DFT results

At the optB88-vdW//rev-vdW-DF2 level, Rh(211): cyclo[CH₂CH₂CH₂CH₂CH₂CH₂CHCH]* → cyclo[CH₂CH₂CH₂CHCH₂CH₂CHCH]* + H* (remark: not checked against measurements) shows a reaction energy (each species adsorbed separately) of 0.19 eV. At the rev-vdW-DF2 level, the reaction N2* → 2 N* on Co/Si-terminated CoSi(100) precovered with 9.4 SiCl per nm² (1.17 nm² cell) (remark: not checked against measurements) shows a reaction energy (each species adsorbed separately) of 1.34 eV. At the r²SCAN+rVV10//rev-vdW-DF2 level, Mo(CH₂CHCH₂)* + O* → Mo* + CH₂CH(CH₂)O* on Mo(111) (remark: this method puts whole depositions too far uphill) shows a reaction energy (each species adsorbed separately) of 1.66 eV. At the optB88-vdW//rev-vdW-DF2 level, the H₂O* → OH* + H* step on the Si-terminated RhSi(011) slab (MnP prototype, axes b < a < c) (remark: not checked against measurements) shows a reaction energy (each species adsorbed separately) of -0.98 eV. At the optB88-vdW//rev-vdW-DF2 level, splitting of Al(C₂H₅)₂F* into Al(C₂H₅)F* and C₂H₅* on Al-terminated γ-TiAl(110) (remark: this method puts whole depositions too far uphill) shows a reaction energy (each species adsorbed separately) of -0.01 eV. According to RPBE//rev-vdW-DF2, the reaction Ni(iPr-dad)2* → Ni(iPr-dad)* + iPr-dad* on Al/Ni-terminated NiAl(110) (iPr-dad: 1,4-diisopropyl-1,4-diazabutadiene) (remark: this method puts whole depositions too far uphill) has a reaction energy (each species adsorbed separately) of -0.82 eV. At the ωB97M-V//r²SCAN+rVV10 with a CCSD(T) cluster correction level, the reaction O-H* + (O)2SiCl2* → (O)3SiCl* + HCl (later ligand exchange; following O-H* + SiCl4 → O-SiCl3* + HCl and then O-H* + O-SiCl3* → (O)2SiCl2* + HCl; the grafted Si is bonded to two O of the surface) on a-SiO₂ with 4.1 OH/nm² (in-plane supercell area 1.45 nm²) (remark: not checked against measurements; may be largely strain; one patch of a glass that a learned potential made) shows a reaction energy (to the separated products) of 0.97 eV, a reaction energy (to the adsorbed products, before desorption) of 0.70 eV and a desorption energy of the gaseous product of 0.27 eV. According to rev-vdW-DF2, the elementary step IrHF₅* + H* → IrF₅* + H₂* on Al/Ir-terminated IrAl(110) (remark: this method puts whole depositions too far uphill) has a reaction energy (each species adsorbed separately) of 0.22 eV. According to optB88-vdW//rev-vdW-DF2, the reaction O2* → 2 O* on Ru(0001) precovered with 11.8 O per nm² (1.02 nm² cell) (remark: not checked against measurements) has a reaction energy (each species adsorbed separately) of -2.62 eV. According to ωB97M-V//r²SCAN+rVV10, the reaction O-H* + Hf(NMe2)4 → O-Hf(NMe2)3* + HNMe2 (Hf(NMe2)4 = tetrakis(dimethylamido)hafnium) at a full inhibitor layer of pyrrole (bound by pyrrole + OH* → C4H4N* + H2O; 3.3 per nm²) on amorphous HfO2 with 6.7 OH per nm² (1.19 nm² cell) (remark: not checked against measurements; one patch of a glass that a learned potential made) has a reaction energy (from the separated reactants to the adsorbed products) of -0.82 eV and a reaction energy (from the separated reactants to the separated products) of -1.28 eV. At the r²SCAN+rVV10//rev-vdW-DF2 level, the reaction Al(CH3CH(CH2)CH3)2(iPr-amd)* → Al(CH3CH(CH2)CH3)(iPr-amd)* + CH3CH(CH2)CH3* on Al/Co-terminated CoAl(110) (iPr-amd: N,N'-diisopropylacetamidinate) (remark: this method puts whole depositions too far uphill; the slab's lower magnetic state isn't used) shows a reaction energy (each species adsorbed separately) of -1.01 eV. At the RPBE//rev-vdW-DF2 level, O atom transfer from adsorbed OSiO to the Al-terminated θ-CuAl₂(001) surface, leaving SiO* (remark: not checked against measurements; the surface itself rearranges) shows a reaction energy (each species adsorbed separately) of -0.25 eV. According to HSE06-D3(BJ)//r²SCAN+rVV10, the reaction Cl* + H* → HCl(g) (recombinative desorption) at the two atoms of one dimer (Si-Cl and Si-H) on otherwise clean Si(001)-2×1, with one As atom in the nearest like top site that isn't bonded to the site (2.36 nm² cell) (remark: not checked against measurements) has a reaction energy (to the separated products) of 2.89 eV, a reaction energy (to the adsorbed products, before desorption) of 2.66 eV and a desorption energy of the gaseous product of 0.24 eV. At the RPBE//rev-vdW-DF2 level, the reaction CHOH* → COH* + H* on Si-terminated Mo5Si3(110) (remark: not checked against measurements) shows a reaction energy (each species adsorbed separately) of -0.74 eV. According to rev-vdW-DF2, the reaction Ta(N(CH3)2)4N* + H* → Ta(N(CH3)2)3N* + HN(CH3)2* on N-terminated ε-TaN(10-11) (remark: this method puts whole depositions too far uphill) has a reaction energy (each species adsorbed separately) of -0.92 eV. According to RPBE//r²SCAN+rVV10, the reaction AsH2C(CH3)3(g) → AsHC(CH3)3* + H* (dissociative adsorption) at neighbouring atoms of two dimers in one row (bare Ge and bare Ge) on bare silicon (001) wafer surface, 2×1 reconstructed (in-plane supercell area 2.36 nm²) (remark: not checked against measurements; the path was followed in a higher electronic state) has a reaction energy (from the separated reactants to the product) of -0.50 eV. According to rev-vdW-DF2, the reaction CH3CH* → CH3* + CH* on Ir(111) (remark: not checked against measurements) has a reaction energy (each species adsorbed separately) of -0.47 eV. According to rev-vdW-DF2//r²SCAN+rVV10, the reaction butanal → C4H7O* + H* (as an enolate) on a-WO₃ surface (4.1 OH nm⁻²) representing the native oxide of tungsten (in-plane cell area 1.46 nm²) (remark: not checked against measurements; one patch of a glass that a learned potential made) has a reaction energy (from the separated reactants to the adsorbed products) of -0.19 eV. At the rev-vdW-DF2//r²SCAN+rVV10 level, the reaction O-H* + MoO2(acac)2 → O-MoO(OH)(acac)2* (MoO2(acac)2 = bis(acetylacetonato)dioxomolybdenum) on amorphous TiO2 with 4.1 OH per nm² (1.46 nm² cell) (remark: not checked against measurements; one patch of a glass that a learned potential made) shows a reaction energy (from the separated reactants to the adsorbed products) of -0.96 eV. At the rev-vdW-DF2//r²SCAN+rVV10 level, the reaction Hf(MeCp)2Me(OMe) → C14H19HfO* + H* (by C-H scission; Hf(MeCp)2Me(OMe) = methoxo(methyl)bis(methylcyclopentadienyl)hafnium) at a full inhibitor layer of 3-hexyne (bound by hexyne → C6H9* + ½ H2; 3.4 per nm²), less one molecule per cell, on bare (110) face of tungsten (in-plane cell area 1.48 nm²) (remark: not checked against measurements) shows a reaction energy (from the separated reactants to the adsorbed products) of -0.64 eV. At the RPBE//r²SCAN+rVV10 level, the reaction Hf(NMe2)4 → Hf(NMe2)3* + NMe2* (Hf(NMe2)4 = tetrakis(dimethylamido)hafnium) on clean TiN(100) surface (in-plane cell area 1.16 nm²) (remark: not checked against measurements) shows a reaction energy (from the separated reactants to the adsorbed products) of 1.29 eV. At the RPBE//rev-vdW-DF2 level, the elementary step CH₃CC* → CH₃C* + C* on the Ru/Si-terminated (110) surface of RuSi in the CsCl structure (remark: not checked against measurements) shows a reaction energy (each species adsorbed separately) of 0.89 eV. According to rev-vdW-DF2, cleavage of hydrogen from surface-bound AlH₂Br, with AlHBr and H both staying adsorbed, on Al₃Ti(110) terminated by aluminum (remark: this method puts whole depositions too far uphill) has a reaction energy (each species adsorbed separately) of 0.04 eV. At the r²SCAN+rVV10 level, the reaction CoCp2 → Co(C5H5)* + C5H5* (CoCp2 = bis(cyclopentadienyl)cobalt) at a full inhibitor layer of acetylacetone (enol) (bound by Hacac → C5H7O2* + ½ H2; 2.7 per nm²), less one molecule per cell, on bare (111) face of copper (in-plane cell area 1.48 nm²) (remark: not checked against measurements; the inhibitors move aside, over an unknown barrier) shows a reaction energy (from the separated reactants to the adsorbed products) of -1.34 eV.